First-principles data

When the gas-phase ion-pair formation e⁻ + AlH(vinyl) → Al(vinyl)⁺ + H⁻ + e⁻ is calculated with PBE0-D3(BJ)//ωB97X-D3(BJ) (remark: not checked against measurements), the thermochemical threshold energy at 0 K is 9.11 eV. When an O atom (neighbours In at 2.13 Å (which has 6 O), In at 2.15 Å (5 O), In at 2.18 Å (6 O), In at 2.43 Å (5 O); 3.04 Å from the defect) at an O vacancy (charge +2; the missing O was bonded to 3 In; nearest metals In at 2.1 Å, In at 2.5 Å, In at 3.3 Å, In at 3.4 Å and In at 3.5 Å) in In2O3 in the amorphous state is calculated with r²SCAN with a full core hole (remark: such values missed their lab check; a learned potential made the glass; includes a lasting rearrangement of the glass), the shift of the onset of the O K-edge absorption (relative to the same atom without the defect) is -0.58 eV and the shift of the centroid of the O K-edge absorption (relative to the same atom without the defect) is -0.01 eV. We ran r²SCAN+rVV10 on a slab model of the tetragonal HfO2 (100) surface (P42/nmc, free-standing, 8 cation layers) (indexed with a = 3.6 Å, b = 3.6 Å, c = 5.2 Å, coverage of 1 HF per 37 Å² on each surface) (remark: not checked against measurements; it may have no barrier to the lower form; only metastable) and found that its surface energy (mean of both faces, relative to the crystal and free HF at 0 K) is 0.69 J/m2, its energy relative to the bulk monoclinic (P21/c) phase and free HF at 0 K is 325.6 meV per cation and its energy above the lowest structure found for this film is 15 meV per cation. When a 2-atom Ag cluster on Si(100)-(2×1), with one H on each dimer atom (lowest form found, unreacted with the surface) is calculated with HSE06+D3(BJ)//r²SCAN+rVV10 (remark: the same calculation in r2SCAN+rVV10 missed its lab check), the binding energy per atom against isolated adatoms (positive if bound) is 0.40 eV, the energy to detach one atom as an isolated adatom is 0.80 eV and the binding energy per atom against free atoms (positive if bound) is 1.48 eV. When the gas-phase formation of AlF2I and SiH2FI from AlF3 and SiH2I2 via ligand exchange is calculated with ωB97X-D3(BJ), the Al-F distance (reacting bond in the first reactant) is 1.64 Å, the Al-F Mayer bond order (reacting bond in the first reactant) is 1.15, the Hirshfeld charge on the Al in the first reactant is 0.86 e, the Si-I distance (reacting bond in the second reactant) is 2.41 Å, the Si-I Mayer bond order (reacting bond in the second reactant) is 1.18 and the Hirshfeld charge on the Si in the second reactant is 0.24 e. We ran transition-state theory on ωB97M(2)//PBE0-D3(BJ) on the gas-phase reaction Mo(OtBu)6 + NH3 → Mo(NH2)(OtBu)5 + tBuOH (remark: not checked against measurements; the barrier from the reactants' complex may be much higher) and found that its log10 of the rate per molecule in s⁻¹ under 100 Pa of the co-reactant (200 °C) is -19.5, its log10 of the rate per molecule in s⁻¹ under 100 Pa of the co-reactant (300 °C) is -16.0 and its log10 of the rate per molecule in s⁻¹ under 100 Pa of the co-reactant (400 °C) is -13.4. We ran GGA-PBEsol on Si on Ir's site at the 1/2⟨110⟩ edge dislocation in Ir (Fm-3m) (Burgers vector 1/2⟨110⟩, line along ⟨112⟩, glide plane (111), one defect per 9.4 Å of line) (remark: the same calculation in r2SCAN missed its lab check in other metals) and found that its binding energy to the dislocation (positive if they attract) is 0.92 eV. When the reaction Ru(acac)2(CO)2* → Ru(CH3C(O)CHC(CH2)O)(acac)(CO)2* + H* on Ru(0001) precovered with 5.0 H per nm² (1.59 nm² cell, acac: acetylacetonate) is calculated with r²SCAN+rVV10//rev-vdW-DF2 (remark: the same calculation in rev-vdW-DF2 missed its lab check on clean surfaces' barriers; the search may have missed a lower arrangement of the layer; any barrier to entering the layer is left out; the top lies below the separated reactants or products), the energy of the transition state relative to the gas-phase reactant is -3.45 eV. When a polar Pca2_1 Hf0.5Zr0.5O2(111) slab between the (0001) faces of two cobalt electrodes shorted together (cation-ordered monodomain film of 6 cation layers, hcp Co electrodes strained to the film lattice, sharp interfaces, P relative to cubic fluorite) is calculated with PBEsol on r²SCAN+rVV10 geometries (remark: the same calculation in HSE06 missed its lab check), the electron barrier (interface that the polarization points away from) is 1.38 eV, the electron barrier (interface that the polarization points toward) is 1.37 eV, the hole barrier (interface that the polarization points away from) is 2.64 eV and the hole barrier (interface that the polarization points toward) is 2.65 eV. When one Al atom on free-standing monolayer 1H-WSe2 with one Se vacancy in the upper face is calculated with rev-vdW-DF2 on r²SCAN+rVV10 geometries (remark: not checked against measurements; assumes that the spin changes freely), the barrier to pass through the sheet from where it lands (from above) is 3.17 eV and the barrier to pass through the sheet from where it lands (from below) is 2.31 eV. We ran r²SCAN+rVV10 on atomic Cl on clean non-crystalline InGaZnO4 (adsorbate density 0.86 nm^-2) (remark: the gap nearly closes, so it's sensitive to the cell and method; one small patch, and a learned potential made the glass) and found that its deformation energy of the surface is 1.27 eV, its interaction energy of the deformed adsorbate and surface is -3.31 eV, its nonlocal dispersion term of the adsorption energy is -0.12 eV, its zero-point energy change on adsorption is 0.03 eV and its highest harmonic wavenumber of the adsorbate is 297 cm-1. We ran rev-vdW-DF2 on the band of the bend of OH bonded to Si (one mode per cell) at the reacting site after the step O-HfCl3* + H2S → O-HfCl2(SH)* + HCl (earlier: HfCl4 binds at O-H and loses Cl as HCl) on α-cristobalite SiO2(101) with a single-silanol density of 4.9 nm⁻² (1.6 nm² per periodic cell) (remark: such values missed their lab check in r2SCAN+rVV10; the product may have lower forms) and found that its harmonic wavenumber is 1006 cm-1. When aqueous complex formation ([Sn(NH3)4]^2+ + NH3 = [Sn(NH3)5]^2+) is calculated with ωB97M-V/SMD//B3LYP-D4 with 12 explicit outer waters (remark: this method missed its lab check; the method's mean absolute error on like measurements is 1.8 log units), the log10 of the binding constant at 25 °C is 0.8 and the standard Gibbs energy of reaction at 25 °C is -4.7 kJ/mol. When hexafluorobutadiene adsorbed on hydroxylated wurtzite ZnO(10-10), with 3.0 terminal OH, 3.0 bridging OH and 3.0 H2O per nm² (coverage 0.75 per nm², reacted: C4HOF6 (with OH from the surface, on Zn)) is calculated with rev-vdW-DF2//r²SCAN+rVV10 (remark: not checked against measurements; other products may be lower), the reactive adsorption energy from the gas (negative if exothermic) is -0.96 eV. We ran r²SCAN-D4//PBE0-D3(BJ) on the gas-phase reaction AlMe2(OMe) → AlHMe2 + HCHO (remark: not checked against measurements; the saddle lies below the separated products) and found that its activation enthalpy at 298 K (one step) is 183.3 kJ/mol. We ran r²SCAN on C migration by the vacancy mechanism in anatase TiO2 (I41/amd) (path: the lowest for long-range travel along one line, on O's site, paired with a vacancy of O, charge 0) (remark: a rival form or path lies close; not checked against measurements) and found that its migration barrier at a hydrostatic volume change of -1.5% is 2.053 eV, its migration barrier at a hydrostatic volume change of +1.5% is 2.009 eV, its migration barrier at -2% biaxial strain in the (001) plane is 2.011 eV, its migration barrier at +2% biaxial strain in the (001) plane is 1.851 eV, its migration barrier at -1% strain under uniaxial stress along [100] in the most favourable orientation is 2.019 eV and its migration barrier at +1% strain under uniaxial stress along [100] in the most favourable orientation is 1.995 eV. When the gas-phase dissociative electron attachment e⁻ + GeMe2Br → GeMeBr + CH3⁻ is calculated with ωB97M-V//ωB97X-D3(BJ) (remark: not checked against measurements), the thermochemical threshold energy at 0 K is 1.62 eV. When a Ga atom (neighbours O at 1.84, 1.86 and 1.89 Å; H at 1.81 Å; nearest metal Ga at 2.73 Å; 1.75 Å from the defect) at an O vacancy holding one H (charge 0; as H on metal; the missing O was bonded to 3 Ga; nearest metals Ga at 1.7 Å, Ga at 1.8 Å, Ga at 1.9 Å, Ga at 3.3 Å and Ga at 3.3 Å) in Ga2O3 in the amorphous state is calculated with HSE06 on r²SCAN geometries (remark: a learned potential made the glass; this form is never the stable one in HSE06), the net s spin on the atom (in its PAW sphere) is 0.018 electrons, the net p spin on the atom (in its PAW sphere) is 0.023 electrons and the net d spin on the atom (in its PAW sphere) is 0.014 electrons. When a freestanding 0.42-nm-diameter nanowire oriented along the [111] direction of Mo3Al (Pm-3n) (wire stoichiometry Al2Mo6, 8 atoms in the 1D unit cell, temperature 300 K, axial current flow) is calculated with r²SCAN (remark: not checked against measurements; partly reconstructed from the ideal cut; magnetic here, unlike the bulk, perhaps spuriously; functionals differ widely on its moments; its moments gain little, and may vanish with more k-points; gapped, so only thermal carriers conduct and the value is very unsure), the ballistic conductance is 0.304 G₀, the ballistic conductance per cross-sectional area is 0.166 ×10¹⁵ S/m², the ratio to the bulk's ballistic conductance per area is 0.325, the ratio to the bulk's conductivity (at the same constant relaxation time) is 0.196 and the share of the ballistic conductance in the better-conducting spin channel is 100 %. We ran r²SCAN+rVV10//rev-vdW-DF2 on the reaction 2 Al3Ta(s) + Ta(CH3O)5(g) → 5/3 Al2O3(s) + 2/3 Al4C3(s) + 3 TaC(s) + 15/2 H2(g) (remark: this method missed its lab check, putting depositions too far uphill) and found that its electronic reaction energy is -14.69 eV, its reaction free energy with each gas at 1 bar (200 °C) is -18.92 eV, its reaction free energy with each gas at 1 bar (300 °C) is -19.45 eV and its reaction free energy with each gas at 1 bar (400 °C) is -19.99 eV. We ran r²SCAN+rVV10 on a single cobalt adatom on Cu(100) whose surface layer is a quarter Sn (remark: the added element's arrangement is assumed) and found that its distance to the nearest Cu atom (at the easiest hop's saddle) is 2.25 Å, its height above the clean surface's outermost atom (at the easiest hop's saddle) is 1.43 Å, its Bader charge (at the easiest hop's saddle) is 0.19 e and its magnitude of its Hirshfeld spin moment (at the easiest hop's saddle) is 2.10 μB. When one added water molecule (whole or as two hydroxyls) in amorphous In-Zn oxide (In:Zn = 1:2) (mean over sites beside voids, Fermi level at the conduction band minimum, against water vapour) is calculated with r²SCAN (remark: a learned potential made the glass; not checked against measurements, and a related check on crystals missed; without dispersion), the formation energy (charge 0, as two hydroxyls) is -1.14 eV and the formation energy (charge 0, as a whole molecule) is -0.47 eV. When tetragonal (P42/nmc) ZrO2 with La on 12.5% of the cation sites and compensating vacancies on 3.12% of the O sites, with the dopants filling adjacent cation planes in turn, normal to the polar phase's a axis (stress-free, Zr28La4O62 cell) is calculated with HSE06 on r²SCAN+rVV10 geometries (remark: not checked against measurements; the tetragonal cell is distorted, and is tetragonal only on average), the theoretical band gap (counting any defect levels) is 5.52 eV. When a Zn atom (bonded to 4 O; 3.67 Å from the defect) at an O vacancy holding one H (charge -1; as H on metal; the missing O was bonded to 2 Ga and 1 Zn; nearest metals Ga at 1.8 Å, Zn at 1.9 Å, Ga at 2.7 Å, Ga at 3.1 Å and Ga at 3.4 Å) in a-InGaZnO (In:Ga:Zn = 1:1:4) is calculated with HSE06 on r²SCAN geometries (remark: such values missed their lab check; a learned potential made the glass; it may ionize in a larger cell; metals trap two of the electrons, and in HSE06 such forms are almost never as stable as charge +1), the quadrupole coupling C_Q of ⁶⁷Zn is -18.6 MHz.